Calculated properties

Within PBE, Ba4Hf2ZrTiO12 (space group I4mm) (remark: doubtful) is found to have a mh* (harmonic average over directions) of 1.260 m_0.
Within GFN1-xTB (tight binding), Al3InP4 (space group Amm2) (+0.75% uniaxial strain along [100]) is found to have a mean atomic volume of 22.8 Å3/atom.
Within PBEsol, Pt3IrSi4 (space group Cm, no. 8) (uniaxial strain ∥ [001]: -1.5%) is found to have a mean density of states in a window of roughly ±0.4 eV centred on EF of 0.216 states/eV per atom, a strain energy Es of 2.400 meV/atom and a σ (uniaxial, tension positive) of -3.441 GPa.
Ti2NbVN4 (space group C2/m, no. 12) (biaxial ε∥ = +1.2%, (001) plane) was studied in PET-MAD-S 1.6 (machine-learned potential), where its strain energy Es equals 4.443 meV/atom and its mean in-plane stress σ∥ (positive = tensile) equals 5.963 GPa.
AgCu2Al (space group R3m, no. 160) was studied in PBEsol, where its mean atomic volume equals 13.8 Å3/atom.
Within PET-OMAD-S+D3(BJ) (machine-learned potential), Bi2Te3 (space group R-3m) (-0.8% biaxial strain in the (0001) plane) is found to have a lowest Γ-point phonon frequency excluding acoustic modes (imaginary reported as negative) of 45.54 cm^-1.
WTi2VO8 (space group C222) (+1.2% uniaxial strain along [010]) was studied in PBE, where its mean density of states in a window of roughly ±0.4 eV centred on EF equals 0.483 states/eV per atom, its spin polarization near the Fermi level equals 50.10 % and its max. atomic spin moment ms equals 1.732 μ_B.
Within revTPSS, molybdenum phosphide (space group P6_3/mmc, no. 194) is found to have a mean density of states in a window of roughly ±0.2 eV centred on EF of 0.424 states/eV per atom.
Within PBE+D3(BJ), MoSeTe (space group P-6m2, no. 187) (+2.25% axial strain along [1-100] at fixed cross-section) is found to have a mean distance to the closest neighbouring atom of 2.624 Å, a minimum first-shell coordination distance d_min of Se of 2.553 Å and a d_max from Se to its first coordination shell of 2.568 Å.
Within SCAN, Sc2AlBN4 (space group Pm, no. 6) is found to have a calculated band-gap energy of 0.66 eV.
Zn4Co6O13 (space group Fmm2, no. 42) was studied in r2SCAN, where its max. atomic spin moment ms equals 2.850 μ_B.
Within PBE, PtIrSi2 (space group Pmn2_1, no. 31) is found to have a mean atomic volume of 15.0 Å3/atom.
Gd2BiO2 (space group I4/mmm) was studied in LAK, where its mean atomic volume equals 21.8 Å3/atom.
Within PBE, LiRuF6 (space group R-3) is found to have a magnetic moment per atom of 0.38 Bohr magnetons per atom.
Within MACE-MPA-0 (machine-learned potential), yttrium orthoaluminate (space group R32, no. 155) (uniaxial strain ∥ [1-100]: +1.2%) (remark: without LO-TO splitting) is found to have an ω_max(Γ) of 673 cm^-1.
KLaTi2O6 (space group Amm2, no. 38) ([001]–[100] shear strain: +1.2%) was studied in PBEsol, where its electron effective mass equals 0.97 m_0.